Computed values

crystal & symmetry & method & computed E$_g$ [eV] \\
\hline
monoclinic Cd$_{16}$Mg$_8$S$_7$Se$_{16}$Te & Pm & HSEsol & 2.23 \\